{"compound": "BaAu2", "space_group": "I41/amd", "system": "(100) surface plane, 8.9 Å thick film", "method": "PBEsol", "density of states within about 0.2 eV of the Fermi level [states/eV per atom]": 0.459}
{"compound": "ZrSnS2Te2", "space_group": "P-3m1", "method": "N12", "density of states within about 0.4 eV of the Fermi level [states/eV per atom]": 0.484}
{"compound": "ScVO3", "space_group": "Pnma", "method": "PBEsol+DMFT", "largest lasting moment of a d shell in the paramagnet [μB]": 1.907, "largest instantaneous moment of a d shell [μB]": 2.135}
{"compound": "Co2Te2ClBr", "space_group": "Pmm2", "system": "sheet, 1 monolayer", "method": "r2SCAN+rVV10", "mean distance to the nearest neighbour [Å]": 2.411, "height between the outermost atoms [Å]": 5.421, "lattice constant a [Å]": 3.553, "lattice constant b [Å]": 5.122}
{"compound": "Au4In5Sn3", "space_group": "Cm", "system": "Cd substituting for In (site 3 of 5), 1 in 15", "method": "r2SCAN+SOC", "density of states within about 0.4 eV of the Fermi level [states/eV per atom]": 0.319}
{"compound": "Ag8Ge", "space_group": "I4/mmm", "system": "(100) surface, 4.3 Å film", "method": "HSE06", "theoretical band gap [eV]": 0.00}
{"compound": "AgSbSe3", "space_group": "C2/m", "system": "(100) surface, 6.8 Å film", "method": "MS1", "density of states within about 0.2 eV of the Fermi level [states/eV per atom]": 0.360}
{"compound": "Ir5RhAl6", "space_group": "Cmmm", "method": "r2SCAN", "density of states within about 0.4 eV of the Fermi level [states/eV per atom]": 0.291}
{"compound": "Ti2NbVPt12", "space_group": "I4/mmm", "method": "r2SCAN", "magnetic moment [μB/atom]": 0.14}
{"compound": "Au4ZnGe", "space_group": "Fddd", "system": "(010) surface plane, 11.3 Å thick film", "method": "r2SCAN", "remark": "doubtful: it includes the strain energy of another functional's geometry", "surface energy [J/m2]": 0.85}
{"compound": "Cu9ZnGa2", "space_group": "P4/mmm", "system": "neutral point defect v(Cu) (site 4 of 4), 48-atom supercell", "method": "r2SCAN", "density of states within about 0.4 eV of the Fermi level [states/eV per atom]": 0.279}
{"compound": "GeSiO4", "space_group": "P21/c", "method": "r2SCAN", "formation energy [eV/atom]": -2.37}
{"compound": "tantalum disulphide (TaS2)", "system": "sheet", "method": "r2SCAN+SOC", "work function [eV]": 5.21}
{"compound": "Sc2Pd5Al", "space_group": "Pbam", "system": "point defect La(Sc), 1 out of 8", "method": "HSE06", "substitution energy [eV]": 1.09}
{"compound": "TaCo7", "space_group": "Fm-3m", "system": "point defect Hf(Ta), 1 out of 4", "method": "BEEF-vdW", "density of states within about 0.4 eV of the Fermi level [states/eV per atom]": 1.107, "spin polarisation near the Fermi level [%]": -62.50, "net spin moment of the cell [μB]": 36.44, "largest spin moment on one atom [μB]": 1.913}
{"compound": "BaCu2HfSe4", "space_group": "I222", "system": "(001) surface plane, 4.2 Å thick film", "method": "r2SCAN", "electron affinity [eV]": 3.02}
{"compound": "In4NP3", "space_group": "P3m1", "system": "(11-20) surface plane, 10.0 Å thick film", "method": "PET-OMat-S+D3(BJ) (machine-learned potential)", "surface energy [J/m2]": 0.61}
{"compound": "SnPtTe4", "space_group": "P2/m", "method": "MACE-MPA-0 (machine-learned potential)", "volume [Å³/atom]": 28.3}
{"compound": "Ta2Pd3", "space_group": "I4/mmm", "system": "(110) surface plane, 7.9 Å thick film", "method": "r2SCAN", "work function [eV]": 4.38}
{"compound": "Ag2SnSe3", "space_group": "Fdd2", "system": "(010) surface plane, 19.2 Å thick film", "method": "LDA", "electron affinity [eV]": 5.19}
{"compound": "Ga4P3As", "space_group": "Pm", "method": "HSE12", "theoretical widest gap near the Fermi level [eV]": 1.513, "theoretical gap between filled and empty levels [eV]": 1.513, "experiment": "GaP0.75As0.25 (alloy, F-43m): band gap = 2.12 eV (300 K, indirect, single-crystal epitaxial film, optical measurement)"}
{"compound": "Nb4W3", "space_group": "R-3m", "method": "MACE-MPA-0 (machine-learned potential)", "volume [Å³/atom]": 17.2}
{"compound": "Y2Sc2In3N7", "space_group": "R3m", "system": "neutral point defect v(In) (site 1 of 3), 42-atom supercell", "method": "r2SCAN", "mean outward shift of the defect site's first shell of neighbours [Å]": 0.124, "largest shift of a host atom [Å]": 0.134}
{"compound": "SrLa5In4", "space_group": "P4/mmm", "method": "PBEsol", "volume [Å³/atom]": 32.4}
{"compound": "Cs2SnBr4I2", "space_group": "I4/mmm", "method": "HSE06", "volume [Å³/atom]": 41.7}
{"compound": "Ti4Ga5Sn", "space_group": "P4/m", "system": "(110) surface, 4.5 Å film", "method": "HSEsol", "density of states within about 0.2 eV of the Fermi level [states/eV per atom]": 0.631}
{"compound": "Al4As3Sb", "space_group": "I212121", "system": "point defect Sn(Sb), 1 out of 4", "method": "HSEsol", "remark": "doubtful", "net spin moment of the cell [μB]": 1}
{"compound": "Ga2Al3O8", "space_group": "C2/m", "method": "MACE-MPA-0 (machine-learned potential)", "volume [Å³/atom]": 10.1}
{"compound": "Ti2TaGe", "space_group": "P4/mmm", "system": "(110) surface plane, 4.7 Å thick film", "method": "HSE06", "work function [eV]": 4.59}
{"compound": "BaIr2Sn2", "space_group": "I4/mmm", "system": "(100) surface plane, 8.9 Å thick film", "method": "PET-OMAD-S (machine-learned potential)", "surface energy [J/m2]": 0.93}
{"compound": "Ni2AgIn2", "system": "(0001) film, thickness ≈ 10 Å, indices referred to the ordered cell", "method": "HSEsol+SOC", "density of states within about 0.2 eV of the Fermi level [states/eV per atom]": 0.413}
{"compound": "CaRhSb2", "space_group": "P4/nmm", "system": "(100) surface plane, 8.6 Å thick film", "method": "v2-sregTM", "work function [eV]": 3.95}